When a (110) slab of Si4C (I41/amd) (9.9 Å film) is calculated with HSE06 (remark: doubtful: it includes the strain energy of another functional's geometry), the surface energy per unit area is 1.30 J/m^2.
We ran SevenNet-0 (machine-learned potential) on bismuth at the iron position in intermetallic FeIr3 (Pm-3m) (1 in 8) and found that its substitutional energy is 2.64 eV.